Computed values

At the MACE-MPA-0 (machine-learned potential) level, CaH4O2BrCl (Cm) (on the lattice of SrH4O2BrCl) shows a lowest q = 0 optical phonon frequency ν_opt (minus sign if imaginary) of 45.57 cm-1.
At the PET-OMAD-S (machine-learned potential) level, SrAu₂Ga (C2/m, monoclinic) (fixed SrCu₂Ga cell) (remark: without LO-TO splitting) shows a highest phonon wavenumber at q = 0 (without LO–TO splitting) of 224 cm-1.
According to GGA-PBEsol, TaZrVN₃ (P6̄, hexagonal) has a ρ_0λ within the basal plane of 25.02 10⁻¹⁶ Ω m², a ρλ along the c-axis of 13.01 10⁻¹⁶ Ω m², a Poisson's ratio (Voigt–Reuss–Hill average) of 0.267, a longitudinal wave velocity of the polycrystalline aggregate of 7.188 km s⁻¹, a S-wave velocity of the polycrystalline material of 4.056 km s⁻¹ and a Debye temperature from elastic constants of 607.0 K.
According to r2SCAN+rVV10, Mg₂Zn₃S₃Te₂ (R3m, rhombohedral) (uniaxially strained by +2% along [11̄00]) has an E(ε) − E(0) of 2.063 meV per atom and a tension-positive uniaxial stress of 1.379 GPa.
At the r2SCAN+rVV10 level, MoRu₃Co₂ (P6̄m2, hexagonal) shows a total magnetic moment per atom of 0.6 μ_B/atom.
At the r²SCAN level, ScB4N5 (I-4m2) shows a formation energy per atom of -1.0 eV atom⁻¹.
At the GGA-PBEsol level, Ba₂LaAu (P4/mmm, tetragonal) shows a Debye temperature from elastic constants of 130.7 K.
At the r²SCAN level, Sc₆NiRu₂Ir₃ (C2/m, monoclinic) (uniaxially strained by +1% along [010]) shows a longest center-to-vertex distance in the Ir coordination polyhedron of 2.775 angstrom and a mean transverse normal strain of -0.272 %.